First-principles data

## Ta2Mo2S7Se in P3m1
OFR2 results
DOS within ~0.4 eV of EF: 0.491 states/eV per atom

## MgCuAl in Imma
GGA-PBEsol results
DOS within ~0.4 eV of EF: 0.271 states/eV per atom

## VMoCu2Al2 in P4mm
HSE06 hybrid DFT results
DOS within ~0.4 eV of EF: 0.342 states/eV per atom
formation energy referenced to the P4/nmm phases of VCuAl and MoCuAl: -6.394 meV per atom

## HfMo4Se9Te in P3m1
DFT-LDA results
DOS within ~0.4 eV of EF: 0.527 states/eV per atom

## Hf2PtS4Te2 in Cm
rVV10 results
DOS within ~0.4 eV of EF: 0.341 states/eV per atom

## D022 NbAl3 in I4/mmm
HSE06 hybrid DFT results
DOS within ~0.4 eV of EF: 0.117 states/eV per atom
highest phonon frequency at q = 0 for the cell used in the calculation: 365.3 cm⁻¹

## WMo2O8 in P-3m1
vdW-DF-cx results
DOS within ~0.4 eV of EF: 0.292 states/eV per atom

## CoPt4 in I4/m
OFR2 results
DOS within ~0.4 eV of EF: 1.224 states/eV per atom
degree of spin polarisation around EF: -19.76 %
highest spin magnetic moment among all atomic sites: 2.023 Bohr magnetons